[HSE06] K2Tl3InBr6 (space group C2): volume = 37.9 Å³/atom
[SevenNet-0 (machine-learned potential)] Cs2KCdF6 (space group C2/m): volume = 21.7 Å³/atom
[r2SCAN] InGa3As4 (space group Pmm2), -0.5% biaxial strain in the (010) plane: volume = 23.9 Å³/atom
[rev-vdW-DF2] Zr6In2N (space group Fm-3m): volume = 20.1 Å³/atom